Within r²SCAN, Y on Hf's site next to interstitial H in monoclinic HfO2 (P21/c) (charge 0) is found to have a Bader charge of O (one atom 3.0 Å from the defect's centre) of -1.36 e, a Bader charge of O (one atom 3.1 Å from the defect's centre) of -1.36 e, a Bader charge of Hf (one atom 3.1 Å from the defect's centre) of 2.63 e, a Bader charge of O (one atom 3.2 Å from the defect's centre) of -1.32 e, a Bader charge of O (one atom 3.3 Å from the defect's centre) of -1.36 e and a Bader charge of O (one atom 3.5 Å from the defect's centre) of -1.36 e.